We ran r2SCANh on ZnCd4Ag7Ge4S16 (P1, #1) and found that its density is 4.69 g/cm3 and its decomposition energy (negative if stable) is 50 meV per atom. We ran r²SCAN on Ta3SiN (Cmcm, #63) and found that its density is 14.00 g/cm3, its decomposition energy (negative if stable) is 84 meV per atom, its cohesive energy is 7.51 eV atom⁻¹ and its total density of states (TDOS) at E_F is 0.33 per eV per atom. When the (021) surface of lanthanum silicide La5Si3 (C2/m, #12) is calculated with r²SCAN, the WF is 2.5 eV. When Ta3Fe8Al (P3m1) is calculated with r²SCAN, the total magnetic moment per atom is 1.3 μB/atom. We ran r²SCAN on a S_i center in L12 Al3Hf (Pm-3m, #221) (remark: sensitive to the k-mesh) and found that its binding energy of a single interstitial S atom is -2.64 eV. When the (105) surface of NaSn2Se3 (Immm) is calculated with r2SCAN+rVV10, the surface formation energy is 0.4 J m⁻². When the magnesium iron chromium oxide MgFe3Cr8O16 (P-4m2, #115) is calculated with HSE06, the density is 4.91 g/cm3 and the decomposition energy (negative if stable) is 0 meV per atom. We ran r²SCAN on the (11-1) surface of cesium actinium fluoride Cs3AcF6 (P21/c, #14) and found that its surface formation energy is 0.2 J m⁻². We ran r²SCAN on the cadmium iron oxide CdFeO3 (Pnma, #62) (remark: the magnetic order is undecided) and found that its total magnetic moment per atom is 0.0 μB/atom. We ran derived from HSE06, and from the study of doping limits (r2SCAN, against HSE06's band edges) on BeGeAs2 (I-42d, #122) and found that its energy difference between the n-type and p-type doping limits is 1.60 eV. We ran a calculation of effective masses (r2SCAN on HSE06's structure, without spin-orbit coupling) on HgB4O7 (Pmn21) and found that its energy separation between the CBM and the opposite-spin conduction band edge is 0.00 eV, its interband spacing to the next-higher band at the electron band edge is 0.57 eV, its minimum VB1–VB2 splitting over states near the VBM is 0.00 eV, its smallest principal effective mass of holes is 2.33 mₑ, its hole effective mass in the heaviest direction is 17.72 mₑ and its energy separation between the VBM and the opposite-spin valence band edge is 0.00 eV. When a (0001)-oriented Cu4S3I surface (P3m1, #156) (slab: large) is calculated with the study of adsorption in HSE06 (starting from r2SCAN+rVV10's structures), the energy of adsorption of CO from the Heyd–Scuseria–Ernzerhof (HSE06) functional is -0.60 eV. When a (100)-oriented spinel Ga2ZnO4 surface (Fd-3m, #227) is calculated with HSE06, as a correction to r2SCAN+rVV10, the HSE06 ionisation potential (IP) is 7.54 eV and the HSE06 electron affinity of the most stable surface is 3.13 eV. When intermetallic K3Bi2 (C2/c, #15) is calculated with r2SCAN+rVV10, the density is 4.40 g/cm3, the decomposition energy (negative if stable) is 20 meV per atom, the cohesive energy is 2.04 eV atom⁻¹ and the total density of states (TDOS) at E_F is 0.76 per eV per atom. When the copper tin telluride Cu2SnTe3 (Imm2, #44) is calculated with r2SCAN+rVV10, the B_0 is 54 GPa. We ran the study of doping limits (r2SCAN, against HSE06's band edges) on ordered CuInSe1.5S0.5 (C2, #5) and found that its n-type Fermi-level limit below E_C is -0.23 eV, its p-type pinning energy relative to the VBM is -0.15 eV and its lower of the two doping limits, each measured into the gap from its band edge is -0.23 eV. We ran rev-vdW-DF2 on TaTe5 (Cmcm) and found that its formation energy from the elements is -0.1 eV atom⁻¹. We ran r2SCAN+rVV10 on a (101)-oriented ordered Mg0.5Zn0.5SnAs2 surface (I-4, #82) and found that its surface formation energy is 0.8 J m⁻². We ran an optimally tuned hybrid (PBE-based) on the silver niobium oxide Ag2Nb4O11 (Cc, #9) and found that its short-range HFX fraction α_SR (tuned) is 45.7 % and its WF spread Ω for the orbital used to tune the hybrid is 0.70 Å². We ran r²SCAN on intermetallic Ru63Rh (Fmm2, #42) and found that its density is 12.44 g/cm3, its decomposition energy (negative if stable) is 2 meV per atom, its cohesive energy is 6.28 eV atom⁻¹ and its total density of states (TDOS) at E_F is 0.73 per eV per atom. We ran r²SCAN on intermetallic ScHf2Sn (Cmcm, #63) and found that its density is 9.28 g/cm3, its decomposition energy (negative if stable) is -23 meV per atom, its cohesive energy is 5.46 eV atom⁻¹ and its total density of states (TDOS) at E_F is 0.53 per eV per atom. We ran r2SCAN+rVV10 on the potassium gadolinium iodide K3GdI6 (P21/c, #14) and found that its B_0 is 13 GPa. We ran r²SCAN on breathing pyrochlore Cr4InCuS8 (remark: with most of the surface rearranged) and found that its equilibrium crystal shape (ECS) elongation is 1, its degree of flatness of the equilibrium particle shape is 1, its relative area of the most exposed facet family in the Wulff construction is 83 %, its Wulff-shape surface energy Σγ_hkl A_hkl/ΣA_hkl is 0.623 J m⁻² and its ΔE_f (5 nm particle) is -0.877 eV atom⁻¹. We ran r2SCAN+U on the strontium cobalt ruthenium oxide SrCoRuO5 (P21/c, #14) and found that its maximum local magnetic moment is 1.78 μB, its μ_0M_s is 0.00 T and its magnetic energy difference ΔE = E_other − E_FM (lowest-energy other order) is -42 meV per magnetic atom.